{"formula": "Hf2SSe2Te", "sg": "P3m1", "xc": "PBE+D3(BJ)", "Hill shear modulus [GPa]": 24.83, "Hill-averaged Young's modulus [GPa]": 60.14, "C11 [GPa]": 102.7, "C12 [GPa]": 18.59, "C13 [GPa]": 11.13, "C33 [GPa]": 47.66}
{"formula": "HfTi2NbN4", "sg": "C2/m", "xc": "PET-OMat-S (machine-learned potential)", "Hill shear modulus [GPa]": 132.1, "Hill-averaged Young's modulus [GPa]": 339.5, "Poisson's ratio νH in the Hill approximation": 0.285, "aggregate compressional wave velocity VP [km s⁻¹]": 7.255, "transverse wave speed cT in a polycrystalline solid [km s⁻¹]": 3.979, "θD^el [K]": 602.7}
{"formula": "NiClI", "sg": "R3m", "xc": "DFT (LDA)", "Hill shear modulus [GPa]": 16.02, "Hill-averaged Young's modulus [GPa]": 40.94, "C11 [GPa]": 87.44, "C12 [GPa]": 25.23, "C13 [GPa]": 12.69, "C33 [GPa]": 33.79}
{"formula": "ordered SrTe0.25S0.75", "sg": "Pm-3m", "xc": "MACE-MPA-0 (machine-learned potential)", "Hill shear modulus [GPa]": 28.61, "Hill-averaged Young's modulus [GPa]": 70.28, "ω_max(Γ) of the simulation cell [cm⁻¹]": 180.4, "energy of mixing ΔE_mix (reference states: SrTe and SrS, both in space group Fm-3m) [meV atom⁻¹]": 74.58, "Poisson's ratio νH in the Hill approximation": 0.228, "aggregate compressional wave velocity VP [km s⁻¹]": 4.565}
{"formula": "Ti2HfCN2", "sg": "Imm2", "xc": "PET-MAD-S 1.6 (machine-learned potential)", "Hill shear modulus [GPa]": 160.7, "Hill-averaged Young's modulus [GPa]": 395.3}
{"formula": "GeHf5N8", "sg": "Pm", "xc": "SevenNet-l3i5 (machine-learned potential)", "Hill shear modulus [GPa]": 39.55, "Hill-averaged Young's modulus [GPa]": 106.9, "Poisson's ratio νH in the Hill approximation": 0.351}
{"formula": "MnReGe2", "sg": "P21", "xc": "SevenNet-l3i5 (machine-learned potential)", "Hill shear modulus [GPa]": 57.03, "Hill-averaged Young's modulus [GPa]": 151.3}
{"formula": "Ga2Al4PAs5", "sg": "P3m1", "xc": "DFT-PBEsol", "Hill shear modulus [GPa]": 41.80, "Hill-averaged Young's modulus [GPa]": 105.5, "C11 [GPa]": 138.0, "C12 [GPa]": 46.62}
{"formula": "TiMoN2", "sg": "P-3m1", "xc": "SevenNet-l3i5 (machine-learned potential)", "Hill shear modulus [GPa]": 84.28, "Hill-averaged Young's modulus [GPa]": 228.9, "C11 [GPa]": 379.9, "C12 [GPa]": 222.8, "C13 [GPa]": 160.5, "C33 [GPa]": 583.0}
{"formula": "ordered W0.75Mo0.25SeTe0.5S0.5", "sg": "Pm", "xc": "PET-OMat-S+D3(BJ) (machine-learned potential)", "Hill shear modulus [GPa]": 35.84, "Hill-averaged Young's modulus [GPa]": 89.09, "ω_max(Γ) of the simulation cell [cm⁻¹]": 392.0, "energy of mixing ΔE_mix (reference states: W3MoSe4Te4 and W3MoSe4S4, both in space group Pm) [meV atom⁻¹]": 11.48, "Poisson's ratio νH in the Hill approximation": 0.243}
{"formula": "ordered Sn0.75Si0.25C", "sg": "P-43m", "xc": "MACE-MPA-0 (machine-learned potential)", "Hill shear modulus [GPa]": 65.19, "Hill-averaged Young's modulus [GPa]": 172.3, "ω_max(Γ) of the simulation cell [cm⁻¹]": 621.3, "energy of mixing ΔE_mix (reference states: SiC and SnC, both in space group F-43m) [meV atom⁻¹]": 17.81, "Poisson's ratio νH in the Hill approximation": 0.322, "empirically predicted hardness HV [GPa]": 9.843}
{"formula": "BaSr2Ti3O9", "sg": "P-3m1", "xc": "DFT-PBE", "Hill shear modulus [GPa]": 107.1, "Hill-averaged Young's modulus [GPa]": 264.7, "C11 [GPa]": 313.7, "C12 [GPa]": 95.94, "C13 [GPa]": 91.91, "C33 [GPa]": 316.0}
{"formula": "Ti2PdNiSi2", "sg": "Pmc21", "xc": "MACE-MPA-0 (machine-learned potential)", "Hill shear modulus [GPa]": 79.55, "Hill-averaged Young's modulus [GPa]": 204.4, "ω_max(Γ) of the simulation cell [cm⁻¹]": 358.7, "Poisson's ratio νH in the Hill approximation": 0.285, "aggregate compressional wave velocity VP [km s⁻¹]": 6.513, "transverse wave speed cT in a polycrystalline solid [km s⁻¹]": 3.573}
{"formula": "ordered Al0.5Ga0.5P", "sg": "P-4m2", "xc": "GFN1-xTB (tight binding)", "Hill shear modulus [GPa]": 37.49, "Hill-averaged Young's modulus [GPa]": 95.30, "ω_max(Γ) of the simulation cell [cm⁻¹]": 368.5, "energy of mixing ΔE_mix (reference states: GaP and AlP, both in space group F-43m) [meV atom⁻¹]": -46.38, "Poisson's ratio νH in the Hill approximation": 0.271, "aggregate compressional wave velocity VP [km s⁻¹]": 6.302}
{"formula": "wurtzite aluminium phosphide", "xc": "revPBE", "Hill shear modulus [GPa]": 45.39, "Hill-averaged Young's modulus [GPa]": 114.5, "C11 [GPa]": 146.4, "C12 [GPa]": 53.37, "C13 [GPa]": 38.77, "C33 [GPa]": 164.1}
{"formula": "Hf5ZrN6", "sg": "C2/m", "xc": "MACE-MPA-0 (machine-learned potential)", "Hill shear modulus [GPa]": 128.7, "Hill-averaged Young's modulus [GPa]": 334.0, "Poisson's ratio νH in the Hill approximation": 0.298}
{"formula": "ordered CdSe0.25S0.5Te0.25", "sg": "Pm", "xc": "DFT-PBE", "Hill shear modulus [GPa]": 15.41, "Hill-averaged Young's modulus [GPa]": 41.57, "ω_max(Γ) of the simulation cell [cm⁻¹]": 257.0, "energy of mixing ΔE_mix (reference states: Cd4S3Te and Cd4Se3Te, both in space group Pmm2) [meV atom⁻¹]": 0.630, "Poisson's ratio νH in the Hill approximation": 0.348, "aggregate compressional wave velocity VP [km s⁻¹]": 3.604}
{"formula": "ordered Sn0.25Si0.25Ge0.5", "sg": "P-4m2", "xc": "GFN1-xTB (tight binding)", "Hill shear modulus [GPa]": 27.28, "Hill-averaged Young's modulus [GPa]": 72.73, "energy of mixing ΔE_mix (reference states: SnGe and SiGe, both in space group F-43m) [meV atom⁻¹]": -32.09}
{"formula": "Mg4SnGeSi2N8", "sg": "P1", "xc": "MACE-MPA-0 (machine-learned potential)", "Hill shear modulus [GPa]": 80.02, "Hill-averaged Young's modulus [GPa]": 202.9, "ω_max(Γ) of the simulation cell [cm⁻¹]": 808.4, "energy of mixing ΔE_mix (reference states: Mg2GeSiN4 and Mg2SnSiN4, both in space group P21) [meV atom⁻¹]": 6.728}
{"formula": "ordered Ga0.5Al0.25In0.25As0.25Sb0.75", "sg": "Cm", "xc": "DFT-PBEsol", "remark": "doubtful", "Hill shear modulus [GPa]": 28.11, "Hill-averaged Young's modulus [GPa]": 71.50, "Poisson's ratio νH in the Hill approximation": 0.272, "empirically predicted hardness HV [GPa]": 4.244, "aggregate compressional wave velocity VP [km s⁻¹]": 4.135, "transverse wave speed cT in a polycrystalline solid [km s⁻¹]": 2.314}
{"formula": "Li4TaBiNb2O12", "sg": "R3", "xc": "DFT-PBEsol", "Hill shear modulus [GPa]": 77.73, "Hill-averaged Young's modulus [GPa]": 191.3, "C11 [GPa]": 208.9, "C12 [GPa]": 55.60, "C13 [GPa]": 74.95, "C33 [GPa]": 241.2}
{"formula": "ordered Zn0.5Cd0.5Rh2O4", "sg": "F-43m", "xc": "SevenNet-l3i5 (machine-learned potential)", "Hill shear modulus [GPa]": 29.23, "Hill-averaged Young's modulus [GPa]": 82.76, "ω_max(Γ) of the simulation cell [cm⁻¹]": 601.6, "energy of mixing ΔE_mix (reference states: ZnRh2O4 and CdRh2O4, both in space group Fd-3m) [meV atom⁻¹]": 14.7, "Poisson's ratio νH in the Hill approximation": 0.415, "aggregate compressional wave velocity VP [km s⁻¹]": 5.384}
{"formula": "FePdSn2Pb2", "sg": "C2", "xc": "SevenNet-0 (machine-learned potential)", "Hill shear modulus [GPa]": 14.22, "Hill-averaged Young's modulus [GPa]": 39.92, "ω_max(Γ) of the simulation cell [cm⁻¹]": 151.4, "energy of mixing ΔE_mix (reference states: FePdPb4 and FePdSn4, both in space group I422) [meV atom⁻¹]": 12.54}
{"formula": "ScVSi4", "sg": "F222", "xc": "PET-OMat-S (machine-learned potential)", "Hill shear modulus [GPa]": 87.00, "Hill-averaged Young's modulus [GPa]": 210.5, "Poisson's ratio νH in the Hill approximation": 0.210, "aggregate compressional wave velocity VP [km s⁻¹]": 7.733, "transverse wave speed cT in a polycrystalline solid [km s⁻¹]": 4.686, "θD^el [K]": 631.6}
{"formula": "ordered GaTe0.25Se0.25S0.5", "sg": "P3m1", "xc": "PET-OMat-S+D3(BJ) (machine-learned potential)", "Hill shear modulus [GPa]": 19.45, "Hill-averaged Young's modulus [GPa]": 48.17, "ω_max(Γ) of the simulation cell [cm⁻¹]": 323.0, "energy of mixing ΔE_mix (reference states: Ga2SeS and Ga2TeS, both in space group P-6m2) [meV atom⁻¹]": 8.408, "Poisson's ratio νH in the Hill approximation": 0.238}
{"formula": "ordered Sn0.5Ge0.5", "sg": "P63mc", "xc": "PET-MAD-S 1.6 (machine-learned potential)", "Hill shear modulus [GPa]": 27.33, "Hill-averaged Young's modulus [GPa]": 69.53, "C11 [GPa]": 90.04, "C12 [GPa]": 37.73, "C13 [GPa]": 23.83, "C33 [GPa]": 106.9}
{"formula": "In4ScAlAs5N", "sg": "P3m1", "xc": "PET-MAD-S 1.6 (machine-learned potential)", "Hill shear modulus [GPa]": 14.58, "Hill-averaged Young's modulus [GPa]": 40.72, "C11 [GPa]": 93.95, "C12 [GPa]": 47.86, "C13 [GPa]": 45.75, "C33 [GPa]": 126.2}
{"formula": "ordered In6P3As1.5Sb0.5Bi", "sg": "P1", "xc": "PET-OMat-S (machine-learned potential)", "Hill shear modulus [GPa]": 22.97, "Hill-averaged Young's modulus [GPa]": 58.96, "ω_max(Γ) of the simulation cell [cm⁻¹]": 289.5, "energy of mixing ΔE_mix (reference states: In4P2AsSb and In4P2AsBi, both in space group Cm) [meV atom⁻¹]": 0.453, "Poisson's ratio νH in the Hill approximation": 0.283, "aggregate compressional wave velocity VP [km s⁻¹]": 3.769}
{"formula": "SnSi7", "sg": "P-43m", "xc": "GFN1-xTB (tight binding)", "Hill shear modulus [GPa]": 39.57, "Hill-averaged Young's modulus [GPa]": 102.8, "alloy formation energy referenced to the Fd-3m phases of silicon and tin [meV atom⁻¹]": 32.45}
{"formula": "ordered HgTe0.5Se0.5", "sg": "P-4m2", "xc": "DFT-PBE", "remark": "doubtful", "Hill shear modulus [GPa]": 11.41, "Hill-averaged Young's modulus [GPa]": 31.07, "Poisson's ratio νH in the Hill approximation": 0.362, "aggregate compressional wave velocity VP [km s⁻¹]": 2.671, "transverse wave speed cT in a polycrystalline solid [km s⁻¹]": 1.243, "θD^el [K]": 128.4}
{"formula": "Fe4Mn2CoPt", "sg": "P4/mmm", "xc": "PET-OMat-S (machine-learned potential)", "Hill shear modulus [GPa]": 61.48, "Hill-averaged Young's modulus [GPa]": 165.8, "C11 [GPa]": 208.1, "C12 [GPa]": 163.2, "C13 [GPa]": 164.7, "C33 [GPa]": 245.8}
{"formula": "In2PBr", "sg": "Pmn21", "xc": "PBE+D3(BJ)", "Hill shear modulus [GPa]": 9.74, "Hill-averaged Young's modulus [GPa]": 24.80, "Poisson's ratio νH in the Hill approximation": 0.273}